Simulation summary

Measurements on YC2 (CaC2 type (C11a), body-centred tetragonal, I4/mmm) find a band gap of 0 eV (a metal, no gap). With DFT-HSE06, we obtain for YC2 (yttrium carbide) in C2/c a calculated band gap of 0.00 eV.
Calculations on AsFBr2 in Cm with r2SCAN+D3(BJ) yield a hole mass (harmonic mean over directions) of 2.379 m_e, a shear modulus (Hill average) of 4.09 GPa, a Young's modulus (Hill average) of 10.51 GPa and a Poisson's ratio (Hill average) of 0.286.
When unstrained CdSe (P63mc) is measured, the band gap is 1.7 eV (300 K). Calculations on wurtzite CdSe in P6_3mc (+6.75% shear strain between [11-20] and [0001]) with DFT-HSE06 yield a calculated band gap of 1.41 eV.
Calculations on CaNiF6 (calcium nickel fluoride) in R-3 with M06-2X yield a calculated band gap of 8.37 eV.
With DFT-PBEsol, we obtain for Sc2GaAlN4 (scandium gallium aluminum nitride) in P4mm a shear modulus (Hill average) of 154.6 GPa, a Young's modulus (Hill average) of 375.1 GPa, an elastic constant C11 of 423.1 GPa, an elastic constant C12 of 59.09 GPa and an elastic constant C13 of 149.7 GPa.
With DFT-PBEsol, we obtain for Ru4ZnGa5 in P4/mmm (remark: doubtful) a shear modulus (Hill average) of 77.60 GPa, a Young's modulus (Hill average) of 204.3 GPa, an elastic constant C44 of 75.72 GPa, a Poisson's ratio (Hill average) of 0.316, a longitudinal speed of sound in a polycrystal of 5.380 km/s and a transverse speed of sound in a polycrystal of 2.788 km/s.
With DFT (LDA), we obtain for Pb3Sn3Se5Te in P3m1 (remark: doubtful: it includes the strain energy of another functional's geometry) a formation energy of -0.47 eV per atom.
Calculations on Sr2Cu2ZrSe5 (strontium copper zirconium selenide) in C2/m (+3% uniaxial strain along [010]) with SCAN+rVV10 yield a calculated band gap of 0.25 eV.
Calculations on Mg7Sn intermetallic in Fm-3m (+1% biaxial strain in the (001) plane) with PET-MAD-S 1.6 (machine-learned potential) yield an energy relative to the unstrained cell of 0.762 meV/atom and a mean in-plane stress, positive in tension of 0.514 GPa.
Calculations on CaCuO2 in P4/mmm with r2SCAN-L yield a density of states within about 0.2 eV of the Fermi level of 0.182 states/eV per atom and a mean Fermi velocity of 6.514 10⁵ m/s.
Calculations on Mo2Ti2C3N in R-3m with DFT-PBEsol yield a density of states within about 0.2 eV of the Fermi level of 0.326 states/eV per atom, a shear modulus (Hill average) of 195.4 GPa, a Young's modulus (Hill average) of 486.6 GPa, an elastic constant C11 of 584.2 GPa, an elastic constant C12 of 182.2 GPa and an elastic constant C13 of 192.7 GPa.
With CHGNet 0.3.0 (machine-learned potential), we obtain for spinel CdGa2O4 in Fd-3m (at 4 GPa) a shear modulus (Hill average) of 34.47 GPa, a Young's modulus (Hill average) of 96.82 GPa, an elastic constant C11 of 189.3 GPa, an elastic constant C12 of 159.1 GPa, an elastic constant C44 of 59.30 GPa and a Poisson's ratio (Hill average) of 0.405.
With DFT-r2SCAN, we obtain for PbZn3S3Te in R3m a volume of 24.3 Å³ per atom.
With HSEsol, we obtain for LuCl3 (lutetium chloride) in P6_3/m (on the lattice of LuBr3) a calculated band gap of 5.36 eV.
With DFT (LDA), we obtain for Li5PSe in P4/mmm an electron effective mass of 0.48 electron masses.
With v2-sregTM, we obtain for FeNi6Ge (iron nickel germanide) in P4/mmm a density of states within about 0.2 eV of the Fermi level of 0.652 states/eV per atom, a spin polarisation near the Fermi level of -51.59 % and a largest spin moment on one atom of 2.985 μB.
With DFT-PBEsol, we obtain for GaHgC4N4S4 in I-4 a density of states within about 0.4 eV of the Fermi level of 0.192 states/eV per atom.
With PET-OMat-S (machine-learned potential), we obtain for TaPd2Cu in P4/mmm a shear modulus (Hill average) of 68.27 GPa, a Young's modulus (Hill average) of 181.0 GPa, an elastic constant C11 of 277.6 GPa, an elastic constant C12 of 104.7 GPa, an elastic constant C13 of 144.3 GPa and an elastic constant C33 of 215.2 GPa.
Calculations on GaAl2Ir3Sr3Ba3 in Cm (+1.6% uniaxial strain along [010]) with DFT-PBEsol yield a density of states within about 0.4 eV of the Fermi level of 0.830 states/eV per atom, an energy relative to the unstrained cell of 0.512 meV/atom and a uniaxial stress, positive in tension of 0.390 GPa.
Calculations on PO2 in Im-3 with rev-vdW-DF2 yield an onset of strong absorption (10 per μm) of 3.880 eV, a reflectance at 589 nm of 11.96 %, a refractive index at 589 nm of 2.057, an extinction coefficient at 589 nm of 0.000, a refractive index at 193 nm of 1.848 and an extinction coefficient at 193 nm of 0.373.
Calculations on Sc5Hf3N8 in R-3m with AM05 (remark: doubtful: it includes the strain energy of another functional's geometry) yield a formation energy of -2.26 eV per atom.
Calculations on CrFe5Al2 intermetallic in I4/mmm with DFT-r2SCAN (remark: doubtful: it relaxed to a cell whose proportions differ from the given one's by over 8%) yield a formation energy of -0.01 eV per atom.
Calculations on Mg4Au3Ga intermetallic in R-3m with DFT-PBEsol yield a volume of 17.5 Å³ per atom.
With PBEsol+SOC, we obtain for LaFeO3 in R-3c (spins parallel) a calculated band gap of 0.00 eV.